DFT results

Calculations on hexagonal AsBe₂BiK₂ (space group P6̄m2, No. 187) with PET-OMAD-S (machine-learned potential) yield a shear modulus (Hill average) of 24.32 GPa, a Young's modulus (Hill average) of 58.61 GPa, an elastic constant C11 of 98.64 GPa, an elastic constant C12 of 25.83 GPa, an elastic constant C13 of 7.95 GPa and an elastic constant C33 of 45.19 GPa.
Calculations on monoclinic GeO₆Si₂ (space group C2, No. 5) ((001) biaxial strain, ε = +1.5%) with rigid-ion Morse (force field) yield a volume of 14.1 Å³/atom.